r²SCAN+rVV10 predicts that a Si monomer on Ru(0001) has a distance to the nearest Ru atom (at the easiest hop's saddle) of 2.29 Å, a height above the clean surface's outermost atom (at the easiest hop's saddle) of 1.79 Å, a Bader charge (at the easiest hop's saddle) of 0.56 e and a magnitude of its Hirshfeld spin moment (at the easiest hop's saddle) of 0.00 μB.